DFT-r2SCAN predicts that CsSe₃ [P1̄] ([001] axis strained uniaxially by +1.6%) has an average electron effective mass of 1.06 m₀.